At the DFT (r2SCAN) level, Hf₁₈Ti₉C₂₇O (C2/m, no. 12) (treated as non-magnetic) shows a volumetric mass density of 10.31 g cm⁻³, an energy of cohesion of 7.67 eV per atom and a N(E_F) of 0.179 per eV per atom. According to DFT (r2SCAN), calcium magnesium nitride (P-3m1, no. 164) has a formation energy of the most stable exchange antisite pair of 2.06 eV. According to DFT (PBEsol), V_O× in spinel zinc gallium oxide (O-rich) has a formation energy of 4.92 eV. According to hybrid DFT (HSE06), MgTi₂O₂(PO₄)₂ (P2₁/c, no. 14) has a magnetic moment per atom of 0.00 μB per atom. According to a fit to the RPA's screening (on r2SCAN's bands), thallium cyanamide (P-1, no. 2) has a range-separation parameter μ of 1.19 Å⁻¹. At the the study of adsorption in HSE06+D4 (starting from r2SCAN's structures) level, the (100) surface plane of zircon-type holmium(III) arsenate shows an energy change on hydrogen adsorption using the HSE06 hybrid functional with Grimme's D4 dispersion of 0.74 eV. At the band alignment in G0W0 (on r2SCAN's bands) level, the (010) surface plane of Tb(SO₃)Cl (Pnma, no. 62) (remark: 4f levels left out) shows an ionisation energy of the most stable surface (G₀W₀) of 9.03 eV and a one-shot GW electron affinity at the most stable facet of 1.10 eV. At the hybrid DFT (HSE06) level, Mg3CdSe4 (Pmn21) shows a calculated electronic band gap of 3.14 eV. At the evGW0 level, potassium metaplumbate (Cmc2₁, no. 36) shows a calculated electronic band gap of 3.79 eV. According to r2SCAN+rVV10, BaGa2Se4 (Cccm) has a volumetric mass density of 4.91 g cm⁻³, a decomposition energy (negative if stable) of -29 meV atom⁻¹ and an energy of cohesion of 4.00 eV per atom. Measurements on it find a density of 4.78 g/cm³ (SrAl2Se4 type, directly measured density). At the r2SCAN+rVV10 level, Neᵢ in Mg₄Te₃S (Pmm2, no. 25) shows a binding energy of a single interstitial Ne atom of -0.54 eV, a change in cell volume induced by one extra neon atom of 8.3 Å³ and a change in total cell magnetisation on addition of one neon atom of 0.00 μ_B. According to r2SCAN+rVV10, Sc₃TlO (Pm-3m, no. 221) has a G-modulus of 71 GPa and an E-modulus of 176 GPa. According to DFT (r2SCAN), the (111) surface plane of gallium sesquioxide (Ia-3, no. 206) has an ionisation energy of 7.18 eV. According to DFT (LDA), rock-salt titanium(IV) carbide has a magnetic moment per atom of 0.00 μB per atom. According to DFT (r2SCAN), HfFe₆Ge₆ (P6/mmm, no. 191) has a G-modulus of 88 GPa and an E-modulus of 220 GPa. According to DFT (r2SCAN), the (110) surface plane of Au₅Hg₈ (I-43m, no. 217) (remark: perhaps lowered by a distortion) has a surface energy γ of 0.23 J m⁻². At the linear response in LDA level, Fe₂Si₃ (P-3m1, no. 164) shows a Stoner factor (maximum value) of 0.68. According to DFT (r2SCAN), Ti2ZnGe3 (Amm2) has a V/N of 15.7 Å³ per atom. According to r2SCAN+D4, lithium tellurate (P4₁22, no. 91) has a volumetric mass density of 4.57 g cm⁻³ and a decomposition energy (negative if stable) of -46 meV atom⁻¹. Experiment gives it a density of 4.48 g/cm³ (tetragonal, distorted inverse spinel, measured density). According to the study of adsorption in HSE06+D4 (starting from r2SCAN's structures), the (001) surface plane of TaNbO₄ (C2/m, no. 12) has an adsorption energy E_ads of OH calculated using HSE06 with the D4 dispersion correction of -1.08 eV. According to DFT (r2SCAN), Mo₃N₂ (Immm, no. 71) has a V/N of 11.1 Å³ per atom. According to r2SCAN+rVV10, the (110) surface of Mg2Te3O8 (C2/c) (remark: about 0.4 eV less on a face of like energy) has a semilocal EA of 2.56 eV and an ionisation potential from a semi-local functional of 6.40 eV. At the DFT (r2SCAN) level, the (014) surface plane of ThTaC₂ (Pnma, no. 62) shows a work function φ of 3.04 eV. According to HSE06 with spin-orbit coupling where it matters, at 300 K, Ag₂CdGeTe₂Se₂ (C2, no. 5) has a density of states effective mass of holes calculated with the HSE06 hybrid functional of 0.50 m0. According to DFT (r2SCAN), the (010) surface plane of CuGaTeS (Cc, no. 9) (remark: on (010), C next to Ga, H to S) has a r2SCAN dissociative adsorption energy of CH₄ (adjacent fragments) of 0.30 eV. According to DFT (r2SCAN), PdAl₂ (Fm-3m, no. 225) has a formation energy from the elements of -0.63 eV per atom. At the derived from HSE06, and from the study of self-trapping (r2SCAN, with the carrier's self-interaction removed), with any spin-orbit correction level, trilithium vanadate (Pmn2₁, no. 31) shows a calculated bandgap with any SOC correction, minus the depth of the hole polaron level of 3.94 eV. At the DFT (r2SCAN) level, Ca₂₆CrF₅₄ (Immm, no. 71) shows a volumetric mass density of 3.26 g cm⁻³, a decomposition energy (negative if stable) of 10 meV atom⁻¹ and an energy of cohesion of 5.46 eV per atom. At the r2SCAN+rVV10 level, elemental sulfur (P3₂21, no. 154) shows a hydrogenic donor binding energy of 427.7 meV, a donor Bohr radius of 3.18 Å and a static dielectric constant for point-charge screening of 5.3. According to HSE06 with spin-orbit coupling where it matters, at 300 K, Ag2ZnSnSeS3 (Cm) has a density of states effective mass of holes calculated with the HSE06 hybrid functional of 1.20 m0. At the DFT (r2SCAN) level, the (001) surface plane of HfNbSn (I4/mmm, no. 139) (remark: on (001), O next to Hf, H to Hf and Sn) shows a kinetic barrier to dissociation of surface-bound H₂O with the r2SCAN meta-GGA of 0.89 eV, an activation barrier E_a for dissociative adsorption of H₂O(g) calculated with the r2SCAN functional of 0.02 eV and a H₂O dissociation TS energy (r2SCAN) of 0.023 eV. According to DFT (r2SCAN), KCu₄Se₃ (P4/mmm, no. 123) has a formation energy from the elements of -0.45 eV per atom.